First-principles data

Task: estimate the optB88-vdW result for YPbGe (space group Pm) (remark: doubtful: it includes the strain energy of another functional's geometry).
Answer: enthalpy of mixing ΔH_mix from the Cmcm end members YGe₂ and YPb₂ 68.79 meV atom⁻¹